First-principles data

r2SCAN meta-GGA gives Ga3Al2N3As2 (R3m, no. 160) a DOS near E_F (about ±0.4 eV) of 0.102 states/eV per atom.

MS1 gives CrMo2WPt4Pd4 (Pmm2, no. 25) (remark: doubtful: it includes the strain energy of another functional's geometry) a MoWPt2Pd2–CrMoPt2Pd2 mixing energy (Pmm2 endmembers as reference) of -41.93 meV/atom.

vdW-DF3-opt2 gives YScTi2V2Ir4 (C222, no. 21) a DOS near E_F (about ±0.4 eV) of 0.809 states/eV per atom and an YTiVIr2–ScTiVIr2 mixing energy (I-4m2 endmembers as reference) of 2.698 meV/atom.

MACE-MPA-0 (machine-learned potential) predicts that the (100) surface plane of Sr2HfTe4 (Pbam, no. 55) (8.2 Å film) has a surface formation energy of 0.5 J m⁻².

r2SCAN meta-GGA predicts that Pb3SnTe3S (Cm, no. 8) has a CBM effective mass of 0.18 m0.

DFT (PBEsol) predicts that neutral V_Hf in ordered Hf0.5Zr0.5 (P-6m2, no. 187) (under +3% of biaxial strain in the (0001) plane, 36-atom cell) has an avg. 1NN radial relaxation around the defect (+ outward, − inward) of -0.019 Å and a largest displacement of a host atom of 0.044 Å.

HSE06 hybrid DFT predicts that Zn2Cd4S5Se (P1, no. 1) has a formation energy from the elements of -0.8 eV/atom.

HISS+SOC gives Sc_Ta in TaTe4 (tantalum tetratelluride) (C2/c, no. 15) (1 in 6) a calculated HOMO-LUMO energy gap ΔE_HL of 0.000 eV.

SCAN predicts that ordered Sn0.8Ge0.2Te (C2/m, no. 12) has a calculated HOMO-LUMO energy gap ΔE_HL of 0.000 eV.

optPBE-vdW predicts that a nanosheet of PbZnTe2 (remark: doubtful) has a CBM depth below vacuum of 4.5 eV.

DFT (PBEsol) predicts that SrIn2P2 (R-3m) (remark: doubtful: the gap is so narrow that the bands may be inverted) has a hole eff. mass (directional harmonic avg.) of 0.068 m0.

r2SCAN meta-GGA predicts that neutral V_P (site 3 of 3) in Ga5AlP3Sb3 (Pmm2, no. 25) (24-atom cell, from the pure elements) has an E_f of 3.5 eV.

DFT (PBEsol) gives a neutral Pd vacancy (site 2 of 4) in Hf2ZrPd9 (P4/mmm) (24-atom cell) (remark: doubtful: the average over energy may be far from the value at the Fermi level itself, and can even change the other way) a DOS near E_F (about ±0.4 eV) of 0.506 states/eV per atom.

MS-B86bl gives SrTiSn3 (P63/mmc, no. 194) a DOS near E_F (about ±0.4 eV) of 0.619 states/eV per atom.

DFT (PBEsol) gives neutral Fe_Pt in Fe4RhPt (F-43m, no. 216) (24-atom cell, from the pure elements) an E_f of 0.9 eV.

r²SCAN+SOC predicts that a neutral Al vacancy in CuAl2Se4 (P-42m) (28-atom cell) (remark: doubtful: the average over energy may be far from the value at the Fermi level itself, and can even change the other way) has a DOS near E_F (about ±0.4 eV) of 0.438 states/eV per atom.

HSE06 hybrid DFT predicts that ZnGeP2 (C2) has a lattice parameter a of 5.392 Å, a cell length b of 5.392 Å, a cell length c of 5.524 Å, a density of 4.135 g/cm^3, an average nearest-neighbour interatomic distance of 2.354 Å and an average distance between Ge and its 4 nearest neighbours of 2.354 Å. Experiment gives ZnGeP2 (chalcopyrite, I-42d) a density of 4.17 g/cm³.

HSE03 predicts that the (100) surface plane of Ta2MoSi2 (P4/mbm, no. 127) (6.5 Å film) (remark: doubtful: it includes the strain energy of another functional's geometry) has a surface formation energy of 2.6 J m⁻².

vdW-DF gives GaAlPAs (Pmm2) a calculated widest DOS gap near the Fermi level E_F of 1.488 eV and a calculated HOMO-LUMO energy gap ΔE_HL of 1.488 eV.

DFT-LDA gives a neutral Na vacancy in Na2TlPS4 (I-42m) (32-atom cell, from the pure elements) (remark: doubtful: it includes the strain energy of another functional's geometry) an E_f of 3.1 eV.

DFT (PBEsol) gives Sr3MgIn (C2/c) a DOS near E_F (about ±0.4 eV) of 0.747 states/eV per atom.

DFT (PBEsol) predicts that ordered Sc0.5In0.5N (P3m1, no. 156) has a mean atomic volume of 15 A^3/atom.

vdW-DF2 predicts that ZrAuCu4 (F-43m) has a DOS near E_F (about ±0.4 eV) of 0.453 states/eV per atom.

r2SCAN meta-GGA gives neutral V_I in ordered AgBr0.75I0.25 (I-42m, no. 121) (32-atom cell) (remark: doubtful: the moment doesn't fit the electron count, so bands are partly filled on this k-mesh) a total spin moment m_s of the cell of 0.500 μ_B and a maximum spin magnetic moment on a single atom of 0.024 μ_B.